LDA (VWN) predicts that Bi2S2Se (space group R-3m) has a hole mass (harmonic mean over directions) of 0.721 m_e.

HISS gives GeSe2 (space group P63mc) (-1.5% (0001) biaxial strain) (remark: doubtful) a calculated band gap of 0.33 eV. Experimentally, unstrained GeSe2 (amorphous) has an optical gap of 2.2 eV (optical absorption).

SOGGA11 gives Sr4PbS5 (space group I4/mmm) a volume of 28.0 Å³/atom.

PET-MAD-S 1.6 (machine-learned potential) gives Ba2Ga4SeS3Te4 (space group Pm) a shear modulus (Hill average) of 15.55 GPa, a Young's modulus (Hill average) of 39.30 GPa, a highest zone-centre vibration of the computed cell of 352.0 cm⁻¹, an energy of mixing from BaGa2Se2Te2 and BaGa2S2Te2 in the Cccm structure of -0.081 meV/atom, a Poisson's ratio (Hill average) of 0.264 and a longitudinal speed of sound in a polycrystal of 3.233 km/s.

r2SCAN meta-GGA gives Hf2Pt2ZnHg (space group C2/m) (+0.8% (001) biaxial strain) a lowest optical phonon at the zone centre (negative if imaginary) of 51.28 cm⁻¹.

TM predicts that CaAgSCl (space group R-3m) has a hole mass (harmonic mean over directions) of 0.995 m_e.

r2SCAN meta-GGA gives W2MoNi (space group P4/mmm) a formation energy of 0.20 eV/atom.

r2SCAN meta-GGA gives In2SbTe (space group P4/mmm) a formation energy of -0.25 eV/atom.

HISS gives NiAs-type TiSe (space group P63/mmc) (+2% (11-20) biaxial strain) a calculated band gap of 0.00 eV.

PET-MAD-S 1.6 (machine-learned potential) gives PbCdSe2 (space group R-3m) an elastic constant C44 of 28.21 GPa, a Poisson's ratio (Hill average) of 0.319, a longitudinal speed of sound in a polycrystal of 3.423 km/s, a transverse speed of sound in a polycrystal of 1.765 km/s and an elastic Debye temperature of 198.4 K.

DFT (PBEsol) gives MoBiAs (space group Cmc21) a lowest optical phonon at the zone centre (negative if imaginary) of 61.53 cm⁻¹.

WC predicts that V3In (space group Pm-3n) has a density of states within about 0.2 eV of the Fermi level of 1.940 states/eV per atom.

r²SCAN+D4 gives BaSrCa2O2Te2 (space group P3m1) (+1.2% biaxial strain in the (0001) plane) a static dielectric constant of 12.5.

DFT-LDA predicts that ScCuSSe (space group P3m1) (on the lattice of LuCuSSe) has a calculated band gap of 0.78 eV.

PET-OMat-S (machine-learned potential) gives GeSn10C (space group P3m1) a bulk modulus of 40 GPa.

DFT (PBEsol) predicts that Sr3PCl3 (space group Pm-3m) has a formation energy of -2.07 eV/atom.